Calculated properties

HfVN2 (P4/mmm, No. 123) (-1.2% strain applied along the [100] axis) was studied in MACE-MPA-0 (machine-learned potential) (remark: not the ground state), where its atomic volume equals 10.4 Å^3/atom.
HfTiSi4 (Amm2, No. 38) (+1.5% strain applied along the [100] axis) was studied in PBEsol, where its mean density of states in a window of roughly ±0.2 eV centred on EF equals 0.238 states/eV per atom, its strain energy per atom equals 2.438 meV per atom and its tension-positive uniaxial stress equals 3.740 GPa.